First-principles data

Compound, Case, Method, Remark, Fraction of the conduction band edge state on vanadium [%], Spin splitting at the bottom of the conduction band (E_minority − E_majority) [eV]
2H-WS2 (P63/mmc) with V on 12.5% of the W sites (2.3×10²¹ cm⁻³), "bulk layered crystal, periodic array of neutral dopants, at the undoped r2SCAN+rVV10 lattice, no spin-orbit coupling", TASK on r2SCAN+rVV10 geometries, not checked against measurements, 23, 0.022